Computed values

[DFT (PBEsol)] VInO3 (R3c, rhombohedral), -3.6% strain along the [0001] axis, no transverse cell relaxation: ⟨dNN⟩ = 1.983 Å, shortest O nearest-neighbour distance = 1.954 Å, longest O–neighbour distance in the first coordination sphere = 2.342 Å